First-principles data

* zincblende GaAs (No. 216), Ga-site B complexed with Ga-site Zn: r²SCAN E_rel (lowest found at r = 5.67 Å, q = -1, zero at the nearest pair) 0.03 eV
* molybdenite (MoS2) (No. 194), Mo-site Nb complexed with S-site Se: r²SCAN E_rel (lowest found at r = 3.98 Å, q = -1, zero at the nearest pair) -0.04 eV, E_rel (lowest found at r = 4.61 Å, q = -1, zero at the nearest pair) -0.06 eV, E_rel (lowest found at r = 5.08 Å, q = -1, zero at the nearest pair) -0.03 eV
* Si-I, substitutional Al complexed with substitutional S: r²SCAN E_rel (lowest found at r = 3.85 Å, q = +1, zero at the nearest pair) 0.95 eV, E_rel (lowest found at r = 4.52 Å, q = +1, zero at the nearest pair) 1.07 eV, E_rel (lowest found at r = 5.45 Å, q = +1, zero at the nearest pair) 1.14 eV
* zincblende ZnS (No. 216), Zn-site Al complexed with Zn-site Al: r²SCAN E_rel (lowest found at r = 5.39 Å, q = +2, zero at the nearest pair) -0.16 eV
* monoclinic ZrO2 (No. 14), O-site C complexed with Zr-site Hf: r²SCAN E_rel (lowest found at r = 4.63 Å, q = -2, zero at the nearest pair) -0.05 eV, E_rel (lowest found at r = 4.94 Å, q = -2, zero at the nearest pair) -0.04 eV
* CuAu-I ordered InGaAs2 (No. 115), In-site Si complexed with As-site Te, ordered alloy structure: r²SCAN E_rel (lowest found at r = 4.8 Å, q = +2, zero at the nearest pair) -0.19 eV, E_rel (lowest found at r = 4.91 Å, q = +2, zero at the nearest pair) -0.20 eV
* hexagonal GaN, Ga-site Ge complexed with N-site S: r²SCAN E_rel (lowest found at r = 3.23 Å, q = +2, zero at the nearest pair) -0.22 eV, E_rel (lowest found at r = 3.73 Å, q = +2, zero at the nearest pair) -0.34 eV, E_rel (lowest found at r = 3.74 Å, q = +2, zero at the nearest pair) -0.36 eV, E_rel (lowest found at r = 4.54 Å, q = +2, zero at the nearest pair) -0.42 eV
* zincblende ZnSe (No. 216), Se-site Cl complexed with Se-site Cl: r²SCAN E_rel (lowest found at r = 5.67 Å, q = +2, zero at the nearest pair) -0.10 eV